First-principles data

| crystal | space group | system | method | remark | result |
|---|---|---|---|---|---|
| Ag4TiTe4 | I-42m | (110)-plane biaxial strain: -1.5% | BLYP | - | strain energy per atom 2.250 meV atom⁻¹; mean in-plane stress (negative in compression) -0.744 GPa |
| ZrHf2CuN | P4/mmm | - | HSE06 | - | formation enthalpy -0.7 eV per atom |
| In7N3As3Sb | Imm2 | - | PET-OMAD-S (machine-learned potential) | without LO-TO splitting | maximum zone-center phonon frequency (no LO-TO splitting) 478 cm^-1 |
| CoPtNi2N | P4/mmm | - | PBEsol | not the ground state | mean atomic volume 11 Å³ per atom |
| RbTaAs2 | I-42d | - | PET-MAD-S 1.6 (machine-learned potential) | - | mean atomic volume 35 Å³ per atom |
| InAl2P2As | P3m1 | (10-10)-plane biaxial strain: +3% | mBJ | - | theoretical lowest direct bandgap 1.287 eV |
| Mg8Te7O | P3m1 | - | PBEsol+D3(BJ) | - | theoretical electronic band gap 0.8 eV |
| LaPt4Zn | F-43m | - | BLYP | doubtful: it includes the strain energy of another functional's geometry | formation enthalpy -0.8 eV per atom |